Computed values

According to BEEF-vdW on rescaled rev-vdW-DF2 geometries, N_Cu in Cu(111) (site depth 2.1 Å) (relaxed N position: off-site) (remark: the same calculation in rev-vdW-DF2 missed its lab check on pure metals) has a substitution energy E_sub with NH3 gas minus 3/2 H2 as the N reservoir and solid Cu as the Cu reservoir of 3.33 eV and a segregation energy E_seg with respect to the same type of site at a depth of 4.1 Å (negative if this site is favoured) of -0.22 eV.